Simulation summary

PdAsSe [P213] | DFT (r2SCAN) | absorption cross section per unit volume of a small sphere in water from 400 to 700 nm: 13 μm²/μm³ | absorption cross section per unit volume of a small sphere in water from 700 to 1350 nm: 7.1 μm²/μm³
tetragonal Mg-Ir-Ag compound Mg2IrAg2 [I4/mmm] | DFT (r2SCAN) | absorption cross section per unit volume of a small sphere in water from 400 to 700 nm: 25 μm²/μm³ | absorption cross section per unit volume of a small sphere in water from 700 to 1350 nm: 4.3 μm²/μm³
ZrPd12Al3 [P4/mmm] | DFT (r2SCAN) | absorption cross section per unit volume of a small sphere in water from 400 to 700 nm: 12 μm²/μm³ | absorption cross section per unit volume of a small sphere in water from 700 to 1350 nm: 4.5 μm²/μm³
cubic Mg-Ti-Ni-Pt compound MgTiNiPt [F-43m] | DFT (r2SCAN) | absorption cross section per unit volume of a small sphere in water from 400 to 700 nm: 14 μm²/μm³ | absorption cross section per unit volume of a small sphere in water from 700 to 1350 nm: 5.8 μm²/μm³
orthorhombic BaZnAs2 (barium zinc arsenide) [Cmcm] | r2SCAN+rVV10 | absorption cross section per unit volume of a small sphere in water from 400 to 700 nm: 12 μm²/μm³ | absorption cross section per unit volume of a small sphere in water from 700 to 1350 nm: 11 μm²/μm³
tetragonal Sr2NiScPO3 [P4/nmm] | DFT (r2SCAN) | absorption cross section per unit volume of a small sphere in water from 400 to 700 nm: 12 μm²/μm³ | absorption cross section per unit volume of a small sphere in water from 700 to 1350 nm: 15 μm²/μm³
orthorhombic Nb3BP [Cmcm] | DFT (r2SCAN) | absorption cross section per unit volume of a small sphere in water from 400 to 700 nm: 12 μm²/μm³ | absorption cross section per unit volume of a small sphere in water from 700 to 1350 nm: 5.0 μm²/μm³
tetragonal Mg-Ni-Zn compound MgNi2Zn2 [P4/mbm] | DFT (r2SCAN) | absorption cross section per unit volume of a small sphere in water from 400 to 700 nm: 19 μm²/μm³ | absorption cross section per unit volume of a small sphere in water from 700 to 1350 nm: 5.3 μm²/μm³
orthorhombic HfNbAs2Te2 [Imm2] | DFT (r2SCAN) | absorption cross section per unit volume of a small sphere in water from 400 to 700 nm: 8.8 μm²/μm³ | absorption cross section per unit volume of a small sphere in water from 700 to 1350 nm: 5.7 μm²/μm³
hexagonal Ca-Zn-Pb compound Ca5ZnPb3 [P63/mcm] | DFT (r2SCAN) | absorption cross section per unit volume of a small sphere in water from 400 to 700 nm: 21 μm²/μm³ | absorption cross section per unit volume of a small sphere in water from 700 to 1350 nm: 5.8 μm²/μm³
trigonal Zr3TiSb2P2 [P3m1] | DFT (r2SCAN) | absorption cross section per unit volume of a small sphere in water from 400 to 700 nm: 12 μm²/μm³ | absorption cross section per unit volume of a small sphere in water from 700 to 1350 nm: 5.8 μm²/μm³
SnTe3 [Cmcm] | r2SCAN+rVV10 | absorption cross section per unit volume of a small sphere in water from 400 to 700 nm: 11 μm²/μm³ | absorption cross section per unit volume of a small sphere in water from 700 to 1350 nm: 4.4 μm²/μm³